Simulation summary

crystal & symmetry & functional & remark & highest Γ-point phonon frequency [cm⁻¹] \\
\hline
YRh2Sn & P6_3/mmc, No. 194 & PET-OMAD-S (machine-learned potential) & without LO-TO splitting & 208 \\
ordered Mg0.5Zn0.5Hf2 & P4/mmm, No. 123 & MACE-MPA-0 (machine-learned potential) & without LO-TO splitting & 206 \\